DFT results

| Crystal | Case | Functional | Remark | Result |
|---|---|---|---|---|
| CNH2 on Al-terminated D0₂₃-ZrAl3(110) | - | rev-vdW-DF2 | - | net adsorbate charge (Bader partitioning of the electron density) -1.10 e; work-function difference between the surface with and without the adsorbate, one adsorbate per 1.47 nm² -0.58 eV; maximum harmonic vibrational wavenumber of the adsorbate 3423 cm⁻¹ |
| RhCl3 on the (111) surface of rhodium precovered with 7.9 NH species per nm² | lateral cell area: 1.01 nm² | rev-vdW-DF2 | - | net adsorbate charge (Bader partitioning of the electron density) -0.76 e; adsorbate-induced work function change 2.34 eV; maximum harmonic vibrational wavenumber of the adsorbate 302 cm⁻¹ |
| additional N adatom on Ir(111) already carrying 5.8 N atoms/nm² | lateral cell area: 1.03 nm² | rev-vdW-DF2 | - | net adsorbate charge (Bader partitioning of the electron density) -0.70 e; adsorbate-induced work function change 0.13 eV; maximum harmonic vibrational wavenumber of the adsorbate 581 cm⁻¹ |
| CO adsorbed on a clean amorphous HfO2 surface | coverage 0.84 × 10¹⁴ cm⁻², molecular state | r2SCAN+rVV10 | one small patch, and a learned potential made the glass | Bader net charge on the adsorbed molecule or its fragments -0.01 e; change in vacuum level on adsorption -0.15 eV |
| atomic H adsorbed on Ni/Si-terminated NiSi(111) precovered with 1.7 CH2CHCH2 per nm² | lateral cell area: 1.16 nm² | rev-vdW-DF2 | - | net adsorbate charge (Bader partitioning of the electron density) -0.64 e; adsorbate-induced work function change 0.01 eV; maximum harmonic vibrational wavenumber of the adsorbate 2006 cm⁻¹ |
| SiH3(NMe2) adsorbed on bare TaC(100) | coverage 0.78 × 10¹⁴ cm⁻², molecular state | r2SCAN+rVV10 | - | Bader net charge on the adsorbed molecule or its fragments 0.14 e; work function shift upon adsorption -0.30 eV |
| MoO2I2 adsorbed on Mo(110) precovered with 7.1 CH3 per nm² | 1.12 nm² cell | rev-vdW-DF2 | - | net adsorbate charge (Bader partitioning of the electron density) -2.02 e; adsorbate-induced work function change 1.15 eV; maximum harmonic vibrational wavenumber of the adsorbate 533 cm⁻¹ |
| atomic N adsorbed on Ru(0001) precovered with 1.9 chd per nm² | 1.59 nm² cell, chd: 1,3-cyclohexadiene | rev-vdW-DF2 | - | net adsorbate charge (Bader partitioning of the electron density) -0.90 e; adsorbate-induced work function change 0.22 eV; maximum harmonic vibrational wavenumber of the adsorbate 539 cm⁻¹ |
| CHNH on Al-terminated NiAl(100) | - | rev-vdW-DF2 | - | net adsorbate charge (Bader partitioning of the electron density) -2.18 e; work-function difference between the surface with and without the adsorbate, one adsorbate per 1.0 nm² -0.30 eV; maximum harmonic vibrational wavenumber of the adsorbate 3352 cm⁻¹ |
| SiH3Cl/iPr-dad-covered CoSi2(111) (Si-terminated, 0.7 iPr-dad/nm²) | 1.49 nm² cell, iPr-dad: 1,4-diisopropyl-1,4-diazabutadiene | rev-vdW-DF2 | - | net adsorbate charge (Bader partitioning of the electron density) -0.05 e; adsorbate-induced work function change 0.03 eV; maximum harmonic vibrational wavenumber of the adsorbate 2190 cm⁻¹ |
| SiH2CH3 at Ni-terminated Ni2Si(100) (δ phase, b < a < c axis convention) precovered by 2.9 CH2CHCH2 per nm² | lateral cell area: 1.05 nm² | rev-vdW-DF2 | the layer rearranges into a higher form than its reference, and a lower one may exist | net adsorbate charge (Bader partitioning of the electron density) 0.12 e; adsorbate-induced work function change -0.08 eV; maximum harmonic vibrational wavenumber of the adsorbate 3055 cm⁻¹ |
| MoO2Cl2 adsorbed on Ge(111)-(1×1)-H with monolayer H termination of the top Ge atoms | coverage 0.80 × 10¹⁴ cm⁻², molecular state | r2SCAN+rVV10 | - | Bader net charge on the adsorbed molecule or its fragments -0.05 e; change in vacuum level on adsorption 0.25 eV |